Calculated properties

Within LDA, La₄In₂O (I4/mmm, tetragonal) is found to have a density of states N(E) averaged over approximately E_F ± 0.2 eV of 0.805 states/eV per atom.